{"formula": "amorphous HfO2 with 6.7 OH per nm², then modified (added HCl: 5.0 per nm²)", "case": "recoil ejection of HfCl2 from the surface, kick along the outward normal to the group HfCl2 as a whole, which has 4 Hf-O and 1 Hf-Cl bonds to the surface and whose Hf lies 1.85 Å below the highest atom, 1.19 nm² cell at 0 K", "xc": "r2SCAN", "remark": "a learned potential made the glass", "mean Bader charge on the bonded O neighbors before the kick [e]": -1.30}